| compound | method | remark | reaction enthalpy ΔrH at T = 298 K [kJ/mol] |
|---|---|---|---|
| gas-phase reaction CH3C(CH2)NH2 → CH2C(CH2)NH2 + H | optB88-vdW//PBE0-D3(BJ) | not checked against measurements | 363.7 |